| compound | symmetry | case | method | remark | EA [eV] | expt. |
|---|---|---|---|---|---|---|
| hexagonal K3Bi | P63/mmc | (0001) surface, 21.7 Å film | LDA | - | 1.60 | - |
| Bi2Te3 | Pnma | two-dimensional structure, N = 2 layers | TM | - | 4.12 | Bi2Te3 (R-3m): electron affinity 5.2 eV |
| PbInBa2P | P21/m | (010) surface plane, 9.5 Å slab | BEEF-vdW | - | 3.38 | - |
| CdCa2O3 | P-3m1 | (10-10) surface plane, 8.8 Å slab | HSEsol | - | 2.28 | - |
| α-PbCl2 | - | (001) surface plane, 10.0 Å slab | r²SCAN | - | 4.18 | - |
| CaWO4 | P2/c | (010) surface, 5.8 Å film | r²SCAN | - | 3.03 | - |
| ZrSHBr | R3m | sheet, 1 layer | HSEsol | doubtful | 4.37 | - |
| CsSbF4 | C2 | (100) surface, 15.1 Å film | r2SCAN+D3(BJ)-ATM | - | 2.21 | - |
| Zn2Ba2O2SeTe | P3m1 | (11-20) surface plane, 8.4 Å slab | r²SCAN | - | 1.77 | - |
| Al4GaN2As3 | R3m | (11-20) surface plane, 7.3 Å slab | HISS | doubtful: the cells may differ in a second way, such as a distortion that only some of them made, so their differences needn't come from the stated change | 3.35 | - |
| Al2CaTe4 | P4/nbm | (100) surface plane, 12.0 Å slab | r²SCAN | - | 3.82 | - |
| K2Po | Fm-3m | (111) surface, 19.1 Å film | HSE06 | - | 1.62 | - |
| SnS | Cmc21 | two-dimensional structure, 1L nanosheet | HISS | - | 2.90 | SnS (Pnma): electron affinity 3.65 eV (single crystal, 300 K, XPS and IPES) |
| InGa2AsSb2 | Imm2 | (100) surface, 8.6 Å film | HISS | - | 3.76 | - |
| SnCdAsSb | R3m | (11-20) surface plane, 4.4 Å slab | r²SCAN | - | 4.16 | - |
| HgMgTe2 | Pmn21 | (100) surface plane, 9.2 Å slab | HSE06 | - | 3.70 | - |
| BiSbSeTe2 | Cm | sheet, 1 layer | r2SCAN+rVV10 | doubtful | 4.70 | - |
| SnTiS3Se | Pm | two-dimensional structure, 1L nanosheet | HSE06+D3 | doubtful | 5.28 | - |
| Pb5S2SeTe2 | Imm2 | (010) surface plane, 9.3 Å slab | revTPSS | - | 3.64 | - |
| V3PO7 | - | (11-20) slab, ~8 Å thick, indexed on the ordered crystal's axes, outermost V replaced by Mn | r²SCAN | - | 4.27 | - |
| WC-type HfS | P-6m2 | (11-20) surface plane, 6.7 Å slab | TASK | - | 2.62 | - |
| Ag2Cu3F8 | C2/m | (110) surface, 10.2 Å film | HSE12s | - | 4.02 | - |
| Zr3Sn2Se8 | C2/m | (110) surface plane, 6.7 Å slab | PBEsol | - | 4.59 | - |
| ZrAl2PbO6 | P-3m1 | (10-10) surface plane, 9.0 Å slab | PBEsol | - | 3.15 | - |
| TiBaS4 | C2/c | (001) surface plane, 8.3 Å slab | r²SCAN | - | 3.77 | - |
| CrTl2NaCl6 | P-3m1 | (10-10) surface plane, 11.9 Å slab | PBEsol | - | 4.06 | - |
| SrNiO3 | P63mc | (10-10) surface, 18.5 Å film | r²SCAN | - | 2.85 | - |
| LuH2Br | - | v_Br^{×} defect in a sheet, 32-atom supercell | HSE06 | - | 3.24 | - |
| Al2O3 | P21/c | (010) surface plane, 12.0 Å slab | r²SCAN | - | 3.58 | Al2O3 (phase not stated): electron affinity 1.92 eV |
| Al5P2AsSb2 | R3m | (11-20) surface plane, 6.1 Å slab | r²SCAN | - | 4.95 | - |
| AuBa2P | R3m | (11-20) surface plane, 6.8 Å slab | HISS+SOC | - | 2.20 | - |
| HgCd3Te4 | P3m1 | (11-20) surface plane, 11.5 Å slab | HSE06 | - | 3.85 | - |